Relaxed structures from a DFT study of the reaction Si2H6(g) → SiH3* + SiH3* (dissociative adsorption; SiH3 goes to the In atom and SiH3 to the As atom) at a threefold atom at the trench's edge and the dimer atom that it bears (bare In and bare As) on clean InAs(001)-β2(2×4)

They can include metastable forms and reference structures, such as a clean host or a free molecule. Learned potentials proposed many of the starting structures, and made any amorphous part.

A slab (As56H30In44Si2), relaxed in r2SCAN+rVV10 with the first 56 atoms held:
132
Lattice="17.2042 0 0 0 17.2042 0 0 0 25" pbc="T T F"
H 0.987 0 6
H 3.314 0 6
H 7.615 0 6
H 9.589 0 6
H 11.916 0 6
H 16.217 0 6
H 3.314 4.301 6
H 5.288 4.301 6
H 7.615 4.301 6
H 11.916 4.301 6
H 13.89 4.301 6
H 16.217 4.301 6
H 0.987 8.602 6
H 3.314 8.602 6
H 7.615 8.602 6
H 9.589 8.602 6
H 11.916 8.602 6
H 16.217 8.602 6
H 3.314 12.903 6
H 5.288 12.903 6
H 7.615 12.903 6
H 11.916 12.903 6
H 13.89 12.903 6
H 16.217 12.903 6
As 2.15 0 6.994
As 6.452 0 6.994
As 10.753 0 6.994
As 15.054 0 6.994
As 2.15 4.301 6.994
As 6.452 4.301 6.994
As 10.753 4.301 6.994
As 15.054 4.301 6.994
As 2.15 8.602 6.994
As 6.452 8.602 6.994
As 10.753 8.602 6.994
As 15.054 8.602 6.994
As 2.15 12.903 6.994
As 6.452 12.903 6.994
As 10.753 12.903 6.994
As 15.054 12.903 6.994
In 2.15 2.15 8.514
In 6.452 2.15 8.514
In 10.753 2.15 8.514
In 15.054 2.15 8.514
In 2.15 6.452 8.514
In 6.452 6.452 8.514
In 10.753 6.452 8.514
In 15.054 6.452 8.514
In 2.15 10.753 8.514
In 6.452 10.753 8.514
In 10.753 10.753 8.514
In 15.054 10.753 8.514
In 2.15 15.054 8.514
In 6.452 15.054 8.514
In 10.753 15.054 8.514
In 15.054 15.054 8.514
As 12.896 2.117 9.972
As 4.325 2.178 10.026
As 8.619 2.243 10.018
As 0.048 2.261 9.965
As 8.619 6.333 10.017
As 4.326 6.423 10.03
As 12.895 10.722 9.971
As 4.326 10.778 10.027
As 8.621 10.845 10.021
As 0.05 10.866 9.962
As 8.622 14.936 10.024
As 4.326 15.023 10.029
As 12.971 6.449 10.139
As 17.192 6.415 10.129
As 17.194 15.028 10.127
As 12.97 15.054 10.137
In 8.694 8.586 11.353
In 8.697 17.192 11.357
In 4.383 0 11.462
In 16.98 0.134 11.476
In 4.389 8.601 11.467
In 17 8.731 11.461
In 13.326 0.082 11.561
In 13.154 4.186 11.606
In 4.434 4.298 11.634
In 13.307 8.688 11.56
In 13.16 12.793 11.602
In 4.443 12.9 11.632
In 17.135 4.233 11.705
In 8.665 4.286 11.701
In 17.149 12.846 11.694
In 8.682 12.887 11.709
As 2.095 0.01 12.841
As 2.099 8.614 12.845
As 10.929 8.562 12.791
As 6.568 17.199 12.849
As 10.945 17.185 12.8
As 6.573 8.596 12.855
As 2.252 4.298 13.209
As 10.866 4.268 13.204
As 15.185 9.551 13.226
As 15.131 12.045 13.245
As 2.26 12.902 13.204
As 10.889 12.874 13.222
As 15.174 0.922 13.265
As 15.115 3.425 13.259
As 6.531 4.296 13.329
As 6.541 12.892 13.328
H 13.877 6.867 14.101
In 2.899 1.988 14.337
In 10.197 1.962 14.319
In 2.896 6.615 14.32
In 10.248 10.548 14.34
In 2.905 10.595 14.336
In 2.898 15.219 14.316
In 10.2 15.194 14.313
In 10.23 6.576 14.35
In 6.554 15.287 14.649
In 6.557 1.901 14.654
In 6.552 6.691 14.662
In 6.572 10.5 14.665
H 12.619 10.164 15.248
Si 13.526 7.079 15.528
H 12.198 6.397 15.736
As 4.468 1.235 16.249
As 4.452 7.357 16.242
As 4.469 9.842 16.248
As 8.648 15.944 16.246
As 4.461 15.956 16.238
As 8.648 1.222 16.252
As 8.642 7.338 16.256
Si 13.3 9.295 16.258
As 8.663 9.823 16.258
H 14.497 6.357 16.39
H 14.605 9.901 16.605
H 12.428 9.269 17.465

A slab (As56H30In44Si2), relaxed in r2SCAN+rVV10 with the first 56 atoms held:
132
Lattice="17.2042 0 0 0 17.2042 0 0 0 25" pbc="T T F"
H 0.987 0 6
H 3.314 0 6
H 7.615 0 6
H 9.589 0 6
H 11.916 0 6
H 16.217 0 6
H 3.314 4.301 6
H 5.288 4.301 6
H 7.615 4.301 6
H 11.916 4.301 6
H 13.89 4.301 6
H 16.217 4.301 6
H 0.987 8.602 6
H 3.314 8.602 6
H 7.615 8.602 6
H 9.589 8.602 6
H 11.916 8.602 6
H 16.217 8.602 6
H 3.314 12.903 6
H 5.288 12.903 6
H 7.615 12.903 6
H 11.916 12.903 6
H 13.89 12.903 6
H 16.217 12.903 6
As 2.15 0 6.994
As 6.452 0 6.994
As 10.753 0 6.994
As 15.054 0 6.994
As 2.15 4.301 6.994
As 6.452 4.301 6.994
As 10.753 4.301 6.994
As 15.054 4.301 6.994
As 2.15 8.602 6.994
As 6.452 8.602 6.994
As 10.753 8.602 6.994
As 15.054 8.602 6.994
As 2.15 12.903 6.994
As 6.452 12.903 6.994
As 10.753 12.903 6.994
As 15.054 12.903 6.994
In 2.15 2.15 8.514
In 6.452 2.15 8.514
In 10.753 2.15 8.514
In 15.054 2.15 8.514
In 2.15 6.452 8.514
In 6.452 6.452 8.514
In 10.753 6.452 8.514
In 15.054 6.452 8.514
In 2.15 10.753 8.514
In 6.452 10.753 8.514
In 10.753 10.753 8.514
In 15.054 10.753 8.514
In 2.15 15.054 8.514
In 6.452 15.054 8.514
In 10.753 15.054 8.514
In 15.054 15.054 8.514
As 12.897 2.096 9.97
As 0.05 2.244 9.963
As 4.325 2.182 10.026
As 8.619 2.259 10.018
As 4.325 6.425 10.029
As 8.617 6.362 10.017
As 12.896 10.702 9.972
As 0.048 10.849 9.966
As 4.325 10.784 10.026
As 8.62 10.863 10.019
As 4.327 15.027 10.029
As 8.623 14.959 10.026
As 12.97 6.437 10.14
As 17.192 6.413 10.128
As 12.971 15.038 10.139
As 17.193 15.007 10.127
In 8.707 0.01 11.364
In 8.694 8.611 11.362
In 4.391 0.003 11.462
In 16.992 0.112 11.47
In 4.383 8.606 11.461
In 16.976 8.721 11.478
In 13.33 0.064 11.563
In 13.135 4.166 11.601
In 4.433 4.302 11.635
In 13.318 8.669 11.569
In 13.162 12.773 11.602
In 4.437 12.905 11.634
In 17.163 4.225 11.688
In 8.644 4.314 11.69
In 17.135 12.823 11.701
In 8.677 12.907 11.704
As 2.103 0.009 12.841
As 10.954 0.015 12.808
As 2.094 8.614 12.839
As 10.935 8.616 12.8
As 6.574 0.007 12.851
As 6.564 8.607 12.852
As 15.136 3.384 13.212
As 2.256 4.3 13.213
As 10.839 4.313 13.183
As 2.253 12.903 13.205
As 10.882 12.901 13.223
As 15.19 0.889 13.259
As 6.527 4.307 13.331
As 15.171 9.504 13.267
As 15.119 12.008 13.258
As 6.538 12.907 13.327
H 13.726 6.01 13.922
In 2.904 1.988 14.336
In 10.228 2.007 14.335
In 2.898 6.624 14.317
In 2.895 10.594 14.334
In 10.19 10.593 14.331
In 2.903 15.218 14.318
In 10.202 15.225 14.313
In 10.245 6.633 14.351
In 6.565 1.911 14.66
In 6.552 6.702 14.66
In 6.553 10.513 14.658
In 6.562 15.301 14.653
H 12.783 2.645 15.179
Si 13.496 5.836 15.379
H 12.249 6.636 15.682
H 14.595 6.502 16.126
As 4.472 1.239 16.249
Si 13.189 3.655 16.196
As 4.452 7.364 16.243
As 4.46 9.848 16.249
As 4.466 15.96 16.24
As 8.657 15.972 16.25
As 8.66 1.252 16.255
As 8.636 7.353 16.256
As 8.641 9.838 16.26
H 14.431 3.189 16.859
H 12.095 3.72 17.207

A slab (As56H30In44Si2), relaxed in r2SCAN+rVV10 with the first 56 atoms held:
132
Lattice="17.2042 0 0 0 17.2042 0 0 0 25" pbc="T T F"
H 0.987 0 6
H 3.314 0 6
H 7.615 0 6
H 9.589 0 6
H 11.916 0 6
H 16.217 0 6
H 3.314 4.301 6
H 5.288 4.301 6
H 7.615 4.301 6
H 11.916 4.301 6
H 13.89 4.301 6
H 16.217 4.301 6
H 0.987 8.602 6
H 3.314 8.602 6
H 7.615 8.602 6
H 9.589 8.602 6
H 11.916 8.602 6
H 16.217 8.602 6
H 3.314 12.903 6
H 5.288 12.903 6
H 7.615 12.903 6
H 11.916 12.903 6
H 13.89 12.903 6
H 16.217 12.903 6
As 2.15 0 6.994
As 6.452 0 6.994
As 10.753 0 6.994
As 15.054 0 6.994
As 2.15 4.301 6.994
As 6.452 4.301 6.994
As 10.753 4.301 6.994
As 15.054 4.301 6.994
As 2.15 8.602 6.994
As 6.452 8.602 6.994
As 10.753 8.602 6.994
As 15.054 8.602 6.994
As 2.15 12.903 6.994
As 6.452 12.903 6.994
As 10.753 12.903 6.994
As 15.054 12.903 6.994
In 2.15 2.15 8.514
In 6.452 2.15 8.514
In 10.753 2.15 8.514
In 15.054 2.15 8.514
In 2.15 6.452 8.514
In 6.452 6.452 8.514
In 10.753 6.452 8.514
In 15.054 6.452 8.514
In 2.15 10.753 8.514
In 6.452 10.753 8.514
In 10.753 10.753 8.514
In 15.054 10.753 8.514
In 2.15 15.054 8.514
In 6.452 15.054 8.514
In 10.753 15.054 8.514
In 15.054 15.054 8.514
As 12.895 2.107 9.97
As 4.324 2.176 10.024
As 0.049 2.254 9.964
As 8.621 2.251 10.019
As 8.622 6.35 10.022
As 4.325 6.424 10.027
As 12.895 10.711 9.971
As 4.325 10.781 10.026
As 0.049 10.856 9.964
As 8.621 10.855 10.021
As 8.621 14.95 10.025
As 4.326 15.023 10.029
As 12.97 6.445 10.138
As 17.192 6.414 10.129
As 12.97 15.046 10.139
As 17.192 15.017 10.129
In 8.697 0 11.363
In 8.697 8.602 11.363
In 4.383 -0.001 11.462
In 16.98 0.125 11.472
In 4.383 8.603 11.462
In 16.98 8.726 11.472
In 13.325 0.074 11.562
In 13.165 4.179 11.597
In 4.433 4.299 11.627
In 13.324 8.677 11.562
In 13.163 12.781 11.6
In 4.433 12.901 11.635
In 17.138 4.228 11.699
In 8.674 4.298 11.698
In 17.137 12.831 11.699
In 8.673 12.9 11.706
As 2.095 0.01 12.841
As 10.944 0.002 12.808
As 2.095 8.609 12.84
As 10.944 8.597 12.808
As 6.566 0.006 12.851
As 6.566 8.594 12.852
As 2.255 4.298 13.203
As 10.881 4.289 13.213
As 2.252 12.901 13.208
As 10.88 12.891 13.22
As 15.176 0.914 13.26
As 15.12 3.415 13.251
As 6.534 4.297 13.312
As 15.176 9.515 13.26
As 15.12 12.016 13.252
As 6.533 12.9 13.327
In 2.896 1.989 14.336
In 10.199 1.988 14.331
In 2.895 6.615 14.318
In 10.198 6.6 14.316
In 2.895 10.589 14.337
In 10.195 10.581 14.328
In 2.894 15.22 14.319
In 10.194 15.211 14.313
In 6.548 15.297 14.649
In 6.549 1.916 14.658
In 6.546 6.679 14.653
In 6.549 10.503 14.655
As 8.64 1.223 16.246
As 4.458 7.35 16.243
As 8.641 7.358 16.238
As 4.462 9.834 16.25
As 4.457 15.965 16.24
As 4.464 1.244 16.252
As 8.64 9.839 16.257
As 8.641 15.946 16.25
H 6.859 4.286 16.657
H 10.25 4.293 16.788
Si 7.326 4.302 18.076
Si 9.674 4.297 18.163
H 6.766 3.101 18.745
H 6.771 5.521 18.716
H 10.172 3.09 18.87
H 10.178 5.504 18.866

A slab (As56H30In44Si2), relaxed in r2SCAN+rVV10 with the first 56 atoms held:
132
Lattice="17.2042 0 0 0 17.2042 0 0 0 25" pbc="T T F"
H 0.987 0 6
H 3.314 0 6
H 7.615 0 6
H 9.589 0 6
H 11.916 0 6
H 16.217 0 6
H 3.314 4.301 6
H 5.288 4.301 6
H 7.615 4.301 6
H 11.916 4.301 6
H 13.89 4.301 6
H 16.217 4.301 6
H 0.987 8.602 6
H 3.314 8.602 6
H 7.615 8.602 6
H 9.589 8.602 6
H 11.916 8.602 6
H 16.217 8.602 6
H 3.314 12.903 6
H 5.288 12.903 6
H 7.615 12.903 6
H 11.916 12.903 6
H 13.89 12.903 6
H 16.217 12.903 6
As 2.15 0 6.994
As 6.452 0 6.994
As 10.753 0 6.994
As 15.054 0 6.994
As 2.15 4.301 6.994
As 6.452 4.301 6.994
As 10.753 4.301 6.994
As 15.054 4.301 6.994
As 2.15 8.602 6.994
As 6.452 8.602 6.994
As 10.753 8.602 6.994
As 15.054 8.602 6.994
As 2.15 12.903 6.994
As 6.452 12.903 6.994
As 10.753 12.903 6.994
As 15.054 12.903 6.994
In 2.15 2.15 8.514
In 6.452 2.15 8.514
In 10.753 2.15 8.514
In 15.054 2.15 8.514
In 2.15 6.452 8.514
In 6.452 6.452 8.514
In 10.753 6.452 8.514
In 15.054 6.452 8.514
In 2.15 10.753 8.514
In 6.452 10.753 8.514
In 10.753 10.753 8.514
In 15.054 10.753 8.514
In 2.15 15.054 8.514
In 6.452 15.054 8.514
In 10.753 15.054 8.514
In 15.054 15.054 8.514
As 12.897 2.112 9.968
As 4.323 2.173 10.024
As 0.049 2.255 9.965
As 8.62 2.267 10.024
As 8.618 6.338 10.014
As 4.325 6.423 10.03
As 12.898 10.717 9.964
As 4.323 10.789 10.024
As 8.622 10.831 10.029
As 0.049 10.853 9.965
As 8.62 14.949 10.024
As 4.326 15.027 10.031
As 12.972 6.441 10.145
As 17.193 6.415 10.129
As 12.971 15.049 10.133
As 17.194 15.018 10.13
In 8.702 0.008 11.35
In 8.727 8.567 11.371
In 4.38 0 11.47
In 16.973 0.126 11.473
In 4.366 8.61 11.452
In 16.952 8.724 11.472
In 13.331 0.077 11.553
In 13.119 4.166 11.627
In 4.415 4.293 11.624
In 13.291 8.691 11.567
In 13.176 12.787 11.586
In 4.432 12.906 11.636
In 17.109 4.229 11.699
In 8.701 4.319 11.716
In 17.131 12.831 11.695
In 8.682 12.891 11.693
As 2.091 0.011 12.845
As 6.571 0.002 12.846
As 2.08 8.619 12.838
As 6.565 8.631 12.824
As 10.942 8.552 12.814
As 10.949 17.192 12.791
As 2.237 4.292 13.203
As 10.868 4.305 13.218
As 2.251 12.906 13.208
As 10.894 12.908 13.204
As 15.172 0.911 13.263
As 15.107 3.413 13.261
As 6.531 4.266 13.298
As 15.16 9.517 13.265
As 15.119 12.019 13.252
As 6.541 12.91 13.322
In 2.9 1.988 14.338
In 10.239 1.986 14.302
In 2.852 6.615 14.309
In 2.889 10.595 14.333
In 10.26 10.587 14.274
In 2.897 15.223 14.321
In 10.194 15.216 14.308
In 6.412 6.66 14.529
In 10.988 6.613 14.614
In 6.537 10.522 14.641
In 6.566 1.891 14.669
In 6.558 15.303 14.654
H 14.301 6.424 15.093
As 8.689 7.438 15.787
Si 13.15 6.598 16.02
As 8.678 1.244 16.238
As 4.441 7.35 16.227
As 4.464 9.835 16.243
As 8.674 9.883 16.207
As 4.463 15.959 16.243
As 8.655 15.965 16.248
As 4.468 1.238 16.254
H 13.336 7.872 16.764
H 13.165 5.474 16.995
H 8.566 5.285 18.041
Si 8.62 6.77 18.032
H 9.841 7.234 18.733
H 7.412 7.327 18.683

A slab (As56H30In44Si2), relaxed in r2SCAN+rVV10 with the first 56 atoms held:
132
Lattice="17.2042 0 0 0 17.2042 0 0 0 25" pbc="T T F"
H 0.987 0 6
H 3.314 0 6
H 7.615 0 6
H 9.589 0 6
H 11.916 0 6
H 16.217 0 6
H 3.314 4.301 6
H 5.288 4.301 6
H 7.615 4.301 6
H 11.916 4.301 6
H 13.89 4.301 6
H 16.217 4.301 6
H 0.987 8.602 6
H 3.314 8.602 6
H 7.615 8.602 6
H 9.589 8.602 6
H 11.916 8.602 6
H 16.217 8.602 6
H 3.314 12.903 6
H 5.288 12.903 6
H 7.615 12.903 6
H 11.916 12.903 6
H 13.89 12.903 6
H 16.217 12.903 6
As 2.15 0 6.994
As 6.452 0 6.994
As 10.753 0 6.994
As 15.054 0 6.994
As 2.15 4.301 6.994
As 6.452 4.301 6.994
As 10.753 4.301 6.994
As 15.054 4.301 6.994
As 2.15 8.602 6.994
As 6.452 8.602 6.994
As 10.753 8.602 6.994
As 15.054 8.602 6.994
As 2.15 12.903 6.994
As 6.452 12.903 6.994
As 10.753 12.903 6.994
As 15.054 12.903 6.994
In 2.15 2.15 8.514
In 6.452 2.15 8.514
In 10.753 2.15 8.514
In 15.054 2.15 8.514
In 2.15 6.452 8.514
In 6.452 6.452 8.514
In 10.753 6.452 8.514
In 15.054 6.452 8.514
In 2.15 10.753 8.514
In 6.452 10.753 8.514
In 10.753 10.753 8.514
In 15.054 10.753 8.514
In 2.15 15.054 8.514
In 6.452 15.054 8.514
In 10.753 15.054 8.514
In 15.054 15.054 8.514
As 12.897 2.11 9.967
As 4.323 2.172 10.024
As 0.049 2.254 9.965
As 8.62 2.266 10.024
As 8.618 6.337 10.014
As 4.325 6.423 10.03
As 12.899 10.717 9.964
As 4.323 10.791 10.024
As 8.622 10.832 10.029
As 0.049 10.851 9.966
As 8.62 14.949 10.024
As 4.326 15.027 10.031
As 12.971 6.442 10.143
As 17.192 6.415 10.13
As 12.971 15.049 10.133
As 17.194 15.018 10.13
In 8.702 0.007 11.351
In 8.726 8.568 11.369
In 4.381 -0.001 11.47
In 16.973 0.126 11.473
In 4.365 8.611 11.451
In 16.952 8.723 11.474
In 13.33 0.076 11.554
In 13.119 4.165 11.623
In 4.415 4.292 11.624
In 13.291 8.691 11.567
In 13.176 12.787 11.587
In 4.433 12.906 11.637
In 17.11 4.229 11.699
In 8.701 4.318 11.715
In 17.133 12.83 11.695
In 8.682 12.891 11.694
As 2.092 0.01 12.845
As 6.572 0.001 12.848
As 2.08 8.619 12.84
As 6.564 8.633 12.822
As 10.941 8.553 12.812
As 10.949 17.191 12.792
As 2.239 4.291 13.203
As 10.87 4.302 13.217
As 2.251 12.906 13.209
As 10.894 12.907 13.206
As 15.173 0.912 13.263
As 15.107 3.414 13.258
As 6.531 4.265 13.297
As 15.16 9.518 13.265
As 15.119 12.02 13.252
As 6.542 12.909 13.324
In 2.901 1.987 14.339
In 10.239 1.985 14.304
In 2.856 6.614 14.309
In 2.891 10.595 14.334
In 10.261 10.585 14.277
In 2.898 15.223 14.322
In 10.194 15.216 14.31
In 6.412 6.659 14.525
In 10.986 6.611 14.609
In 6.539 10.521 14.642
In 6.566 1.891 14.67
In 6.558 15.303 14.656
H 14.305 6.496 15.084
As 8.689 7.435 15.783
Si 13.149 6.635 16.012
As 8.677 1.245 16.24
As 4.445 7.35 16.226
As 4.467 9.834 16.244
As 8.675 9.879 16.209
As 4.463 15.959 16.245
As 4.468 1.238 16.256
As 8.655 15.966 16.251
H 13.3 7.913 16.757
H 13.197 5.513 16.986
H 8.589 5.277 18.034
Si 8.602 6.762 18.025
H 7.368 7.285 18.655
H 9.796 7.262 18.747

A slab (As56H30In44Si2), relaxed in r2SCAN+rVV10 with the first 56 atoms held:
132
Lattice="17.2042 0 0 0 17.2042 0 0 0 25" pbc="T T F"
H 0.987 0 6
H 3.314 0 6
H 7.615 0 6
H 9.589 0 6
H 11.916 0 6
H 16.217 0 6
H 3.314 4.301 6
H 5.288 4.301 6
H 7.615 4.301 6
H 11.916 4.301 6
H 13.89 4.301 6
H 16.217 4.301 6
H 0.987 8.602 6
H 3.314 8.602 6
H 7.615 8.602 6
H 9.589 8.602 6
H 11.916 8.602 6
H 16.217 8.602 6
H 3.314 12.903 6
H 5.288 12.903 6
H 7.615 12.903 6
H 11.916 12.903 6
H 13.89 12.903 6
H 16.217 12.903 6
As 2.15 0 6.994
As 6.452 0 6.994
As 10.753 0 6.994
As 15.054 0 6.994
As 2.15 4.301 6.994
As 6.452 4.301 6.994
As 10.753 4.301 6.994
As 15.054 4.301 6.994
As 2.15 8.602 6.994
As 6.452 8.602 6.994
As 10.753 8.602 6.994
As 15.054 8.602 6.994
As 2.15 12.903 6.994
As 6.452 12.903 6.994
As 10.753 12.903 6.994
As 15.054 12.903 6.994
In 2.15 2.15 8.514
In 6.452 2.15 8.514
In 10.753 2.15 8.514
In 15.054 2.15 8.514
In 2.15 6.452 8.514
In 6.452 6.452 8.514
In 10.753 6.452 8.514
In 15.054 6.452 8.514
In 2.15 10.753 8.514
In 6.452 10.753 8.514
In 10.753 10.753 8.514
In 15.054 10.753 8.514
In 2.15 15.054 8.514
In 6.452 15.054 8.514
In 10.753 15.054 8.514
In 15.054 15.054 8.514
As 12.897 2.113 9.968
As 4.323 2.173 10.024
As 0.049 2.253 9.965
As 8.62 2.267 10.024
As 8.618 6.338 10.014
As 4.325 6.423 10.03
As 12.899 10.718 9.963
As 4.323 10.79 10.024
As 8.622 10.831 10.03
As 0.049 10.853 9.965
As 8.62 14.949 10.024
As 4.326 15.027 10.031
As 12.972 6.442 10.145
As 17.192 6.414 10.13
As 12.971 15.049 10.133
As 17.194 15.018 10.129
In 8.702 0.008 11.351
In 8.728 8.567 11.372
In 4.381 0 11.469
In 16.973 0.125 11.473
In 4.366 8.61 11.451
In 16.953 8.724 11.471
In 13.33 0.077 11.553
In 13.119 4.167 11.628
In 4.414 4.293 11.624
In 13.292 8.692 11.565
In 13.177 12.787 11.587
In 4.432 12.907 11.637
In 17.11 4.228 11.698
In 8.701 4.319 11.716
In 17.132 12.831 11.696
In 8.682 12.891 11.693
As 2.092 0.011 12.844
As 6.571 0.002 12.847
As 2.08 8.62 12.838
As 6.564 8.631 12.823
As 10.944 8.553 12.815
As 10.949 17.191 12.792
As 2.237 4.292 13.203
As 10.869 4.305 13.218
As 2.251 12.907 13.208
As 10.894 12.908 13.206
As 15.173 0.909 13.262
As 15.109 3.412 13.26
As 6.53 4.265 13.298
As 15.161 9.515 13.264
As 15.119 12.018 13.253
As 6.541 12.91 13.323
In 2.899 1.988 14.339
In 10.24 1.987 14.302
In 2.848 6.616 14.31
In 2.888 10.595 14.333
In 10.259 10.587 14.277
In 2.897 15.224 14.321
In 10.194 15.216 14.309
In 6.408 6.659 14.528
In 10.985 6.614 14.614
In 6.535 10.522 14.642
In 6.565 1.891 14.67
In 6.557 15.303 14.655
H 14.297 6.421 15.163
As 8.685 7.437 15.784
Si 13.121 6.596 16.059
As 8.678 1.244 16.238
As 4.439 7.35 16.227
As 4.463 9.835 16.244
As 8.67 9.881 16.208
As 4.462 15.96 16.244
As 8.655 15.965 16.249
As 4.467 1.239 16.254
H 13.285 7.868 16.811
H 13.11 5.471 17.033
H 8.579 5.277 18.032
Si 8.634 6.762 18.027
H 9.862 7.223 18.717
H 7.434 7.318 18.694
